Calculated properties

At the PBE0 level, Rb2ZnGeTe4 [I-42m] (remark: without LO-TO splitting) shows a maximum zone-center phonon frequency (no LO-TO splitting) of 241 cm-1.
According to PET-MAD-S 1.6 (machine-learned potential), Ag₂MgSiSe₄ [I4̄2m, tetragonal] (-1.5% uniaxial strain along [001]) (remark: without LO-TO splitting) has a maximum zone-center phonon frequency (no LO-TO splitting) of 405 cm-1.
According to PET-OMat-S (machine-learned potential), InPt₄Sr [F4̄3m, cubic] (remark: without LO-TO splitting) has a maximum zone-center phonon frequency (no LO-TO splitting) of 202 cm-1.
According to MACE-MPA-0 (machine-learned potential), CoMn [Pm3̄m, cubic] (+1.2% biaxial strain in the (110) plane) (remark: without LO-TO splitting) has a maximum zone-center phonon frequency (no LO-TO splitting) of 215 cm-1.
At the r²SCAN level, ordered Ga₀.₈Al₀.₂P₀.₈Sb₀.₂ [Imm2, orthorhombic] (-2% biaxial strain in the (001) plane) (remark: without LO-TO splitting) shows a maximum zone-center phonon frequency (no LO-TO splitting) of 453 cm-1.
According to HSE, CuMgBa [P4/nmm, tetragonal] (on the lattice of BaMgAu) (remark: without LO-TO splitting) has a maximum zone-center phonon frequency (no LO-TO splitting) of 236 cm-1.
According to PET-MAD-S 1.6+D3(BJ) (machine-learned potential), Hg₅CdS₄Te₂ [P3m1, trigonal] (remark: without LO-TO splitting) has a maximum zone-center phonon frequency (no LO-TO splitting) of 281 cm-1.
According to MACE-MPA-0 (machine-learned potential), AlZnRh₂ [Fm3̄m, cubic] (+2% uniaxial strain along [001]) (remark: without LO-TO splitting) has a maximum zone-center phonon frequency (no LO-TO splitting) of 276 cm-1.
At the HSE level, In3GaAl2N6 [P3m1] (+2.4% biaxial strain in the (0001) plane) (remark: without LO-TO splitting) shows a maximum zone-center phonon frequency (no LO-TO splitting) of 796 cm-1.
According to SOGGA, ZnPdYLa [F4̄3m, cubic] (remark: without LO-TO splitting) has a maximum zone-center phonon frequency (no LO-TO splitting) of 137 cm-1.
According to HSE, Pb₂La₄Ca₂ON [I4/mmm, tetragonal] (remark: without LO-TO splitting) has a maximum zone-center phonon frequency (no LO-TO splitting) of 339 cm-1.
At the r²SCAN+D3(BJ) level, SnHf₂S₂Se₄ [P3m1, trigonal] (+3% biaxial strain in the (0001) plane) (remark: without LO-TO splitting) shows a maximum zone-center phonon frequency (no LO-TO splitting) of 311 cm-1.